First-principles data

Q: What does r2SCAN meta-GGA give for SmCoAl (Pnma) (remark: 4f moments left out)?
A: The net magnetization is 0.0 μ_B/atom.

Q: What does r2SCAN meta-GGA give for the (10$\bar{1}$1) surface of LaY$_{2}$O$_{4}$ (R$\bar{3}$m) (remark: on (10−11), next to La and Y)?
A: The r2SCAN energy of H$_{2}$ fragments coadsorbed on neighboring sites is -2.41 eV.

Task: estimate the r2SCAN+rVV10 result for PbHg$_{10}$RuSe$_{4}$S$_{8}$ (P1).
Answer: formation energy from the elements -0.2 eV per atom

Q: What does G0W0 with spin-orbit coupling give for Hg$_{3}$Cd$_{4}$O$_{6}$(OH)Cl (P2$_{1}$/c)?
A: The computed electronic band gap is 2.4 eV.

Q: What does r2SCAN meta-GGA give for NaOH·H$_{2}$O (Pbca)?
A: The calculated density is 1.80 g/cm³, the E$_{hull}$ (compound itself excluded from the hull) is 10 meV per atom and the E$_{coh}$ per atom is 3.55 eV per atom.
As measured, it has a density of 1.72 g/cm³ (orthorhombic).

Task: estimate the r2SCAN meta-GGA result for La$_{4}$Ti$_{26}$N$_{39}$ (P$\bar{1}$).
Answer: formation energy from the elements -1.7 eV per atom

Task: estimate the r2SCAN meta-GGA result for the (1 3 0) surface of Hf$_{4}$ZnN$_{2}$ (Cmcm).
Answer: work function 3.7 eV

Q: What does r2SCAN meta-GGA give for MnGa3Nb11WO36 (P1)?
A: The computed electronic band gap is 1.8 eV.

Task: estimate the r2SCAN meta-GGA result for the (0 1 2) surface of PaTaC$_{2}$ (Pnma).
Answer: work function 2.7 eV

Q: What does HSE06 hybrid DFT give for LiRuO3 (R-3)?
A: The computed smallest direct gap is 2.60 eV.

Task: estimate the r2SCAN meta-GGA result for the (01-18) surface of NaHfTi2N4 (R-3m).
Answer: surface energy γ 1.1 J m⁻²

Q: What does r2SCAN meta-GGA give for the (1 0 3) surface of Li$_{3}$Mg$_{2}$Zn$_{2}$NbS$_{8}$ (P$\bar{4}$)?
A: The surface energy γ is 0.5 J m⁻².

Task: estimate the DD-r2SCANH with spin-orbit coupling result for Li4HfTiO6 (C2/c).
Answer: E$_{g}$^dir − E$_{g}$ (DD-r2SCANH) 0.21 eV

Q: What does r2SCAN0 give for Ca$_{7}$Mg$_{16}$GeF$_{48}$ (C2)?
A: The calculated density is 2.96 g/cm³ and the E$_{hull}$ (compound itself excluded from the hull) is 56 meV per atom.

Q: What does r2SCAN meta-GGA give for the (1 1 1) surface of FeSn$_{4}$ (P4/mmm)?
A: The surface energy γ is 0.7 J m⁻².

Q: What does GGA-PBEsol give for NiHf$_{8}$C$_{4}$S$_{8}$ (P3m1) (remark: the magnetic order is undecided)?
A: The net magnetization is 0.0 μ_B/atom.

Task: estimate the r2SCAN meta-GGA result for ordered AlAs$_{0.4375}$P$_{0.5625}$ (P2/m).
Answer: net magnetization 0.0 μ_B/atom

Task: estimate the the study of a defect (r2SCAN, against HSE06's band edges, with one trapped carrier's self-interaction removed) result for a Zr dopant on a Sc site in BaSrScO$_{3}$Cl (P$\bar{4}$2$_{1}$m).
Answer: defect formation energy at mid-gap under the most favorable growth conditions -1.16 eV

Task: estimate the r2SCAN+rVV10 result for the (10$\bar{1}$3) surface of BaCuSi (P6$_{3}$/mmc) (same facet, different termination).
Answer: surface energy γ 0.9 J m⁻²

Task: estimate the DD-RSH-CAM with spin-orbit coupling result for HgSc2F6 (Fd-3m).
Answer: computed electronic band gap 6.6 eV

Task: estimate the r2SCAN+rVV10 result for ordered Ta$_{0.5}$Nb$_{0.5}$S$_{2}$ (P$\bar{6}$m2).
Answer: computed electronic band gap 0.0 eV

Task: estimate the DD-RSH-CAM result for BN (P6$_{3}$/mmc).
Answer: computed electronic band gap 6.2 eV
Experiment gives it a band gap of 5.8 eV (hexagonal, 298 K).

Q: What does r2SCAN, harmonic give for Hf$_{3}$N$_{4}$ (R$\bar{3}$m)?
A: The minimum optical phonon frequency at q = 0 (r2SCAN, imaginary given as negative) is 51 cm^-1, the highest q = 0 phonon frequency from the analytic part of the r2SCAN dynamical matrix is 810 cm^-1, the lowest wavenumber of the cell-doubling phonons calculated with r2SCAN (negative if imaginary) is 41 cm^-1, the phonon ω$_{min}$ (r2SCAN, negative if imaginary, else 0) is 0 cm^-1, the ω$_{max}$ (r2SCAN) is 810 cm^-1 and the average phonon frequency (r2SCAN) is 363 cm^-1.

Task: estimate the a fit to the RPA's screening (on r2SCAN's bands) result for LiAl$_{2}$TaW$_{2}$N$_{6}$ (Cmc2$_{1}$).
Answer: reciprocal screening length 1.44 Å⁻¹